DFT results

Fe_Ga at the (111) intrinsic stacking fault in cubic GaAs in F-43m (0 charge state, referenced to the corresponding site in the bulk) was studied in r2SCAN (VASP) (remark: not checked against measurements), where its relative energy of the site with local hexagonal stacking 0.4 Å from the fault midplane on the cation-face side equals -0.032 eV, its E_site (hexagonal stacking, 2.9 Å from the fault midplane toward the anion face) equals -0.029 eV, its segregation energy in a cubic-stacked layer 3.7 Å from the fault centre towards the cation face equals -0.004 eV and its segregation energy in a cubic-stacked layer 10.2 Å from the fault centre towards the cation face equals 0.000 eV. Within LDA, an anatase-phase TiO2/GeO2 superlattice with (001) interfaces (1 and 1 cation planes in turn, stress-free, space group I-4m2, the ideal anatase cell's axes a ≤ b, single domain at 0 K and fixed strain) (remark: the same calculation in r2SCAN+rVV10 missed its lab check) is found to have an avg. static dielectric constant κ of 16.2, an out-of-plane static dielectric constant of 12.7, a static κ along the a axis of 17.9, a static relative permittivity along the b axis of 17.9 and an εc(0) of 12.7. Within one-shot HSE06 on r2SCAN+rVV10 orbitals and geometries, a freestanding ZrO2 membrane with (010) faces and 6 cation layers, derived from the polar oIII polymorph (Pca2_1) (top and bottom surfaces each with 1 NH replacing oxygen per 27 Å² cell, polar direction c) (remark: not checked against measurements; sensitive to the arrangement of H) is found to have an IP − IP_bare (each from the bulk valence band edge and averaged over both faces) of -0.84 eV. Within r2SCAN+rVV10, a Ni atom (bonded to 4 C, and to 2 Ni and 2 Al of the surface) of intact adsorbed Ni(CO)4 on clean NiAl(110) (adsorbed at an areal density of 1.08/nm²) (remark: partly dissociated, with a bond stretched by over 18%; at best metastable, as a reacted form is lower) is found to have a shortest Ni–C bond of 1.80 Å, a d_max(Ni–C) of 2.14 Å, a Ni–Ni bond length to the surface of 2.51 Å, a min. Ni-Al bond length (to surface) of 2.67 Å, a longest Ni–Al(surf) bond length of 2.68 Å and a height z (z = 0 at the top heavy atom of the adsorbate-free surface) of 1.9 Å. Within HSE06-D3(BJ)//r2SCAN+rVV10, the reaction Zn(C2H5)2(g) + H* → ZnC2H5* + C2H6(g) (exchange with a surface group; the molecule's C atom bonds to the surface group's H atom, and the rest of the molecule stays on the surface) at a surface P atom on H-passivated InP(001) with a 2×2 reconstruction (every dimer bearing a single H, lateral cell area of 1.39 nm²) (remark: not checked against measurements) is found to have an adsorption energy before reaction (negative if bound) of -0.89 eV, a reaction energy after desorption of the gaseous product, relative to the separated reactants of -1.46 eV, an energy of reaction from isolated reactants to adsorbed products, before any product desorbs of -1.78 eV and a product desorption energy of 0.33 eV. Mg-substituted wurtzite Al0.75Sc0.25N, 18.8% on cation sites, with 6.25% of N sites vacant to compensate (zero external stress, random alloy modelled by one Al27Sc12Mg9N45 SQS, no domain walls) was studied in r²SCAN (remark: the same calculation in r2SCAN+rVV10 missed its lab check), where its d33,f of a substrate-clamped film along the c axis equals 32.69 pm/V. an adlayer of SiF on W(110) (1.14 nm² cell) was studied in r2SCAN+rVV10//rev-vdW-DF2, where its average formation energy per adsorbate at a coverage of 12.3 nm⁻², relative to gas-phase HF, SiH4 and H2 equals -2.51 eV. Within PBEsol, the band of the Si-O stretch of O bonded to Hf and Si (mixed with the Hf-O stretch of O bonded to Hf and Si; one mode per cell) at the reacting site before the step O-HfCl3* + H2S → O-HfCl2(SH)* + HCl (earlier: HfCl4 binds at O-H and loses Cl as HCl) on low-cristobalite SiO2(101) (single-silanol coverage: 4.9 nm⁻²) (1.6 nm² surface cell) (remark: not checked against measurements) is found to have an out-of-plane IR intensity per cell of 330 km/mol. Within transition-state theory on rev-vdW-DF2//r2SCAN+rVV10, the reaction Si2H6(g) → SiH3* + SiH3* (dissociative adsorption) at the two atoms of one dimer (bare Si and bare Si) on Si(001)-(2×1):Cl surface, apart from the reacting sites (2.36 nm² supercell) (remark: r2SCAN+rVV10 missed its lab check on barriers) is found to have a log10 k (s⁻¹) for barrier crossing from the adsorbed state, 800 °C of 9.8 and a log10 k (s⁻¹) for barrier crossing from the adsorbed state, 1000 °C of 10.2. An In atom (bonded to 6 O; 3.44 Å from the defect) at an O vacancy (charge 0; the missing O was bonded to 3 Ga; nearest metals Ga at 1.7 Å, Ga at 1.9 Å, Ga at 2.4 Å, Ga at 2.8 Å and Zn at 3.3 Å) in InGaZnO4 quenched into the amorphous state at 3 K ps⁻¹ was studied in HSE06 on r2SCAN geometries (remark: such values missed their lab check, which had only other elements; a learned potential made the glass), where its C_Q (e²qQ/h) of ¹¹⁵In equals 198 MHz. An O atom (bonded to 1 In and 3 Zn; 3.70 Å from the defect) at interstitial H (charge +1; as a hydroxyl; nearest metals Zn at 2.4 Å, Zn at 2.6 Å, Zn at 2.6 Å, In at 2.7 Å and In at 2.8 Å) in a-In-Zn-O (cation ratio In:Zn = 1:2) was studied in LAK on r2SCAN geometries (remark: such values missed their lab check; a learned potential made the glass), where its electric quadrupole coupling constant C_Q of the O-17 nucleus equals 3.04 MHz. O-deficient, N-doped monoclinic ZrO2 (P21/c), 3.12% of anion sites holding N and 1.56% of O sites empty for charge neutrality (constrained to polar-phase (111) (ε_biaxial = 0%), own most stable orientation, Zr32O61N2 per cell) was studied in r²SCAN (remark: not checked against measurements; the monoclinic phase is strongly distorted), where its mean static relative permittivity at constant strain equals 26.9, its strain-clamped static permittivity along the film normal, long axis at ~55° and twofold axis at ~55° to the normal, normal within its acute angle equals 24.9, its mean optical dielectric constant equals 4.94, its smallest principal component of the clamped static dielectric tensor equals 18.1, its middle eigenvalue of the static dielectric tensor at fixed strain equals 26.5 and its largest principal static εr at constant strain equals 36.0. Within r²SCAN, Cu impurity at the Σ9 (114)[1-10] symmetric tilt grain boundary in face-centered cubic Rh (Rh-site substitution at the site of greatest compression, GB area per solute 1.23 nm²) (remark: this method missed its lab check) is found to have a solute binding energy relative to a substitutional site in bulk Rh, negative if bound of -0.19 eV. monoclinic Pb2P3O10 in Cm (r2SCAN-relaxed structure, c < a < b) was studied in r2SCAN + Boltzmann transport with a constant mean free path (remark: not checked against measurements), where its transverse orbital magnetoresistance ratio averaged over three axes for field times mean free path of 100 T nm equals 1.3 %, its transverse orbital magnetoresistance ratio averaged over three axes for field times mean free path of 1000 T nm equals 34 %, its orbital LMR at B × MFP = 100 T nm (mean of three axes) equals 0.45 % and its orbital LMR at B × MFP = 1000 T nm (mean of three axes) equals 14 %. gaseous Ru(PF3)2 (name: bis(trifluorophosphine)ruthenium) was studied in ωB97M-V without VV10//ωB97X-D3(BJ) (remark: not checked against measurements; a ground state's spin is unsure), where its mean electronic polarisability at zero frequency equals 12.7 Å^3. Within PBE0-D3(BJ) on r2SCAN+rVV10 geometries, one Ar atom in a-Si2N2O (energetically preferred site in one glass model, centered 2.65 Å from the nearest atom of the unperturbed network, closest approach Ar–N at 2.79 Å) (remark: not checked against measurements; a learned potential made the glass; bonds of the glass change; counted from a lower form of the glass) is found to have an energy of solution from the gas phase (negative if energetically favourable) of 0.28 eV. The reaction Ru(dmpd)2 → C14H21Ru* + H* (by C-H scission; Ru(dmpd)2 = bis(2,4-dimethylpentadienyl)ruthenium) on Cu2O(100) with 5.6×10¹⁴ cm⁻² bridging OH (copper native oxide model) (1.43 nm² supercell, gas pressure 10 Pa) was studied in transition-state theory on optB88-vdW//r2SCAN+rVV10 (remark: r2SCAN+rVV10 missed its lab check on sticking probabilities; a by-product's leaving isn't counted; the product can fall back, so it assumes a further step that takes 1 s; with estimated vibrations), where its log10 of net reaction events per site per second at 150 °C, disregarding competing reactions equals -17.6, its log10 of net reaction events per site per second at 250 °C, disregarding competing reactions equals -16.9, its log10 of net reaction events per site per second at 350 °C, disregarding competing reactions equals -16.4 and its log10 of net reaction events per site per second at 450 °C, disregarding competing reactions equals -16.1. Within ωB97M-V//r2SCAN+rVV10, NEt3 adsorbed on β-Si3N4(0001) with 6.0 NH2 and 6.0 NH per nm² (coverage 0.67 per nm², intact) (remark: not checked against measurements) is found to have a binding energy to the surface (negative if bound) of -0.62 eV. A B–C defect pair (B(C)–C(i)) in 4H-SiC (4H polytype, charge 0, spin 1/2, on the quasi-cubic site of C, about Cs symmetry, nucleus: B with 1 C at 1.39 Å and 2 Si at 1.87 to 1.90 Å, part of the defect, 1.39 Å from the atom with the most spin) was studied in PBEsol on HSE06 geometries (remark: this charge is never the stable one), where its ¹¹B isotropic HFCC equals -12.2 MHz, its A_dip(¹¹B) (A∥ = A_iso + 2A_dip) equals 7.41 MHz, its ¹¹B nuclear quadrupole coupling eQV_zz/h equals 5.01 MHz and its local spin population from Voronoi analysis equals 0.084 electrons. Within PBEsol, migration of the Co interstitial in wurtzite AlN (path: the lowest for long-range travel within one plane, charge +1) (remark: not checked against measurements) is found to have a migration energy of 1.45 eV and a ΔVm (> 0 if the migration barrier rises under compression) of 6.7 Å^3. Within PBEsol (partly with r2SCAN force constants) + T-matrix and Boltzmann transport, a substitutional Cl dopant (ClC) in cubic C in Fd-3m (defect charge -1, spin moment 2 μB, concentration 1·10²⁰ cm⁻³, neglecting scattering by free electrons and holes) (remark: the same calculation in r2SCAN missed its lab check on dopants that give free carriers; leaves out scattering by the defect's spin or reorientation; from a small supercell, whose images affect the defect strongly; the force constants are rough) is found to have a phonon thermal conductivity at 200 K of 1060 W m⁻¹ K⁻¹, a phonon thermal conductivity at 400 K of 433 W m⁻¹ K⁻¹ and a phonon thermal conductivity at 600 K of 364 W m⁻¹ K⁻¹. GaN in the wurtzite structure (coherently strained (0001) film, +1% biaxial, one polarization domain) was studied in LDA (remark: not checked against measurements), where its stiffness coefficient C11 equals 349 GPa, its stiffness coefficient C12 equals 122 GPa, its stiffness coefficient C13 equals 96 GPa, its stiffness coefficient C33 equals 387 GPa and its stiffness coefficient C44 equals 98 GPa. Within transition-state theory on RPBE with r2SCAN+rVV10's prefactor, a lone copper adatom at a close-packed step on Cu(100) whose edge has silver in every second site (remark: the same calculation in r2SCAN+rVV10 missed its lab check on barriers; the adatom is metastable, as it's lower once it enters or rearranges the surface; the added element's arrangement is assumed; the prefactor is assumed, and may be tenfold off) is found to have a per-path rate constant for interlayer exchange down the step at 25 °C of 3.4e+08 s⁻¹, a per-path rate constant for interlayer exchange down the step at 100 °C of 2.2e+09 s⁻¹, a per-path rate constant for interlayer exchange down the step at 250 °C of 1.9e+10 s⁻¹ and a per-path rate constant for interlayer exchange down the step at 400 °C of 6e+10 s⁻¹. A surface F atom (bonded to Al, and to Al of the adsorbate; 0.6 Å below the adsorbate-free surface's top heavy atom; one of 2 alike) beside reacted AlMe3 (split into C2H6Al (on F) and CH3 (on Al)) on amorphous Al2O3 bearing 7.2 fluorine atoms per square nanometer (adsorbed at an areal density of 0.90/nm²) was studied in HSE06 ΔSCF on r2SCAN+rVV10 geometries (remark: its lab check passed, but had no case like this; one small patch, and a learned potential made the glass; the surface is metastable, as it has a lower form; other products may be lower), where its F 1s BE (vs. E_vac of the adsorbate-free surface, one-point calibration to experiment) equals 693.64 eV.